Q: What does DFT-PBEsol give for Fe2 Mn1 Ni7 Pd2 (Pmm2) ((001)-plane biaxial strain: +1.5%)?
A: The volume is 11.6 Å³ per atom.

Task: estimate the DFT-r2SCAN result for ordered Hg₂Se₀.₅S₀.₅ (R3̄m).
Answer: density of states within about 0.4 eV of the Fermi level 0.293 states/eV per atom